First-principles data

Q: What does r2SCAN shifted to the HSE06 gap give for TlAgS (Pnma, #62)?
A: The RI at 589 nm (along a) is 3.35, the index of refraction along b at a wavelength of 589 nm is 3.43 and the refractive index for 589 nm light polarised parallel to the c-axis is 3.66.